Crystal; Space group; Case; Theory; Remark; Result
RhSbSe4; C2/m, monoclinic; -; r²SCAN+rVV10; -; "bulk-to-shear modulus ratio 1.58; longitudinal sound velocity vL 3.45 km/s; transverse elastic wave velocity vt 2.02 km/s; average speed of sound 2.24 km/s; TD 233 K; amorphous limit of the lattice thermal conductivity 0.51 W/mK"
SrCaAgSi3; Fmmm, orthorhombic; -; r²SCAN; -; "imaginary part of the interband dielectric function at 0.5 eV 11; imaginary part of the interband dielectric function at 0.75 eV 16; imaginary part of the interband dielectric function at 1 eV 17; imaginary part of the interband dielectric function at 1.25 eV 10; imaginary part of the interband dielectric function at 1.5 eV 7.9; imaginary part of the interband dielectric function at 2 eV 12"
Mg3Cu13; P4mm, tetragonal; -; r²SCAN; -; "bare Drude plasma energy 6.86 eV; smallest eigenvalue of the unscreened plasma frequency tensor 5.70 eV; lowest-energy plasmon 10.08 eV; plasmonic quality factor −ε1/ε2 at 633 nm 2.9; fraction of incident sunlight absorbed by an opaque specimen 19 %; T_vis of a 10 nm film 48 %"
Cs2Sn(NH2)6; P-3, trigonal; Mössbauer hyperfine parameters of 119Sn; r²SCAN+rVV10; -; "chemical isomer shift of tin relative to SnO2 or CaSnO3 0.39 mm/s; nuclear quadrupole splitting of Sn 0.10 mm/s; principal EFG component Vzz at the Sn site -1.15 ×10²¹ V/m²; EFG asymmetry parameter η at the Sn site 0.00"
La3MgAlSe7; P63, hexagonal; -; r²SCAN+rVV10 shifted to the HSE06 gap; -; "direct absorption edge (α = 1 μm⁻¹) 3.23 eV; calculated absorption onset relative to the band gap 0.34 eV; direct absorption edge (α = 10 μm⁻¹) 3.56 eV; optical absorption coefficient for vertical transitions at a wavelength of 589 nm 0.00 per μm; η_max of an ideal 0.5 μm thick solar cell (direct transitions only) 2.2 %"
ErHO; F-43m, cubic; -; r²SCAN; 4f levels left out; calculated minimum direct energy gap 4.75 eV
Tl2SeCl2F4; I4/mmm, tetragonal; -; r²SCAN; -; enthalpy of formation -1.49 eV atom⁻¹
CoPt2; P-3m1; -; r²SCAN; -; "intraband plasma frequency 6.60 eV; RMS Fermi velocity 5.34 ×10⁵ m/s; ρλ 6.75 ×10⁻¹⁶ Ω m²; minimum plasma frequency 2.46 eV; largest principal value of ωp 7.89 eV; ρλ product along the best axis 4.76 ×10⁻¹⁶ Ω m²"